crystal	space group	system	theory	remark	ΔE_sub [eV]
Ag1 In5	No. 140	cadmium atom occupying an indium lattice site (Cd_{In}) (9-fold site), 1 out of 20	r2SCAN+SOC	doubtful: it includes the strain energy of another functional's geometry	-0.05
As2 Sr4 Te1	No. 141	selenium atom occupying an arsenic lattice site (Se_{As}), 1 out of 8	r2SCAN+D3(BJ)+SOC	-	-0.85
In2 La1 Sn1	No. 123	barium atom occupying a lanthanum lattice site (Ba_{La}), 1 out of 8	DFT-PBEsol	-	0.94
AgCu2TiS4	I-42m	Cl substituting for S, 1 in 16	DFT-r2SCAN	-	-1.10
Sb2 Sn1 Te4	No. 166	copper atom occupying a tin lattice site (Cu_{Sn}), 1 out of 4	rVV10	-	1.19
Sc3BPb	R-3m	Al substituting for Pb, 1 in 7	DFT-r2SCAN	-	1.14
V3Al	Pm-3n	Ru substituting for Al, 1 in 8	r2SCAN+rVV10	doubtful: it includes the strain energy of another functional's geometry	-0.73
γ-molybdenum monocarbide	-	tin atom occupying a molybdenum lattice site (Sn_{Mo}), 1 out of 18	DFT-HSE06	-	5.70
hP12-WB2	P63/mmc	Cd substituting for W, 1 in 16	PET-OMAD-S (machine-learned potential)	-	3.93
C3 Ge1 Si4	No. 31	phosphorus atom occupying a carbon lattice site (P_{C}) (site 1 of 3), 1 out of 12	DFT-HSE06	doubtful: it includes the strain energy of another functional's geometry	1.58
2H-ScCuO2	No. 194	niobium atom occupying a copper lattice site (Nb_{Cu}), 1 out of 8	DFT-r2SCAN	-	1.62
hexagonal digallium trisulfide	-	selenium atom occupying a sulfur lattice site (Se_{S}) (site 1 of 3), 1 out of 18	DFT-r2SCAN	-	0.28
iron trichloride (FeCl3)	No. 1	zinc atom occupying an iron lattice site (Zn_{Fe}) (site 1 of 2), 1 out of 8	r2SCAN+D3(BJ)	doubtful: it includes the strain energy of another functional's geometry	1.16
D03 Cu3Al	-	platinum atom occupying an aluminum lattice site (Pt_{Al}), 1 out of 8	DFT-PBEsol	doubtful	0.40
LuAlB2O6	R-3	Zn substituting for Al, 1 in 4	DFT-HSE06	-	7.14
Al2 In1 P3	No. 156	germanium atom occupying an aluminum lattice site (Ge_{Al}) (site 4 of 4), 1 out of 16	MACE-MPA-0 (machine-learned potential)	-	1.65